crystal	space group	theory	hole mass (harmonic mean over directions) [m_e]	energy of mixing from GaAl4P2As3 and GaAl4P2Sb3 in the Imm2 structure [meV/atom]
GaAl4P2Sb2As	C2	r2SCAN	0.263	13.61